r²SCAN molecular dynamics predicts that the recoil ejection of Si from the surface of bare NiSi(010), in the setting Pnma, whose b is the shortest axis (kick along the outward normal to the Si atom, which has 4 Si-Ni and 1 Si-Si bonds to the surface and lies 0.01 Å below the highest atom, 1.13 nm² cell at 0 K, one trajectory after a recoil of 7.208 eV) has an atomic-sphere-projected spin magnetic moment of the silicon at 7.75 fs into the trajectory of 0.00 Bohr magnetons, an atomic-sphere-projected spin magnetic moment of the silicon at 15.96 fs into the trajectory of 0.00 Bohr magnetons, an atomic-sphere-projected spin magnetic moment of the silicon at 23.47 fs into the trajectory of 0.00 Bohr magnetons, an atomic-sphere-projected spin magnetic moment of the silicon at 33.77 fs into the trajectory of 0.18 Bohr magnetons, an atomic-sphere-projected spin magnetic moment of the silicon at 45.98 fs into the trajectory of 0.39 Bohr magnetons and an atomic-sphere-projected spin magnetic moment of the silicon at 60.39 fs into the trajectory of 0.50 Bohr magnetons.